First-principles data

V4MoMn5 (P4/mmm, #123)
functional: r²SCAN
bulk elastic modulus: 97 GPa

Ti2TaRu3 (P4/mmm, #123)
functional: r²SCAN
bulk elastic modulus: 242 GPa

Ba3Y2O5F2 (I4/mmm, #139)
functional: r²SCAN
bulk elastic modulus: 92 GPa

Sc2MoNi9 (P4/mmm, #123)
functional: r²SCAN
bulk elastic modulus: 186 GPa

Sr3Pd4In4 (I-43m, #217)
functional: r²SCAN
bulk elastic modulus: 67 GPa

SrZrGe2O7 (C2, #5)
functional: r²SCAN
bulk elastic modulus: 119 GPa

nickel selenide (R3m, #160)
functional: r²SCAN
bulk elastic modulus: 74 GPa

La12Y3In (P4/mmm, #123)
functional: r²SCAN
bulk elastic modulus: 28 GPa

Ba4CoTaO8 (Cmmm, #65)
functional: r2SCAN+U
bulk elastic modulus: 101 GPa

Y4GeSe2S (P2/m)
functional: r²SCAN
bulk elastic modulus: 80 GPa

IrIn6Bi2 (Amm2, #38)
functional: r2SCAN+rVV10
bulk elastic modulus: 64 GPa

Sr3CaPd8 (R3m, #160)
functional: r²SCAN
bulk elastic modulus: 94 GPa

Sc8C3OSe3 (R-3m)
functional: r²SCAN
bulk elastic modulus: 115 GPa

Mg8Ir2Ag (C2/m, #12)
functional: r²SCAN
bulk elastic modulus: 63 GPa

ZrTi3C2Se2 (P3m1, #156)
functional: r²SCAN
bulk elastic modulus: 167 GPa

HfMnCo2Ir2Al2 (P-4m2)
functional: r²SCAN
bulk elastic modulus: 201 GPa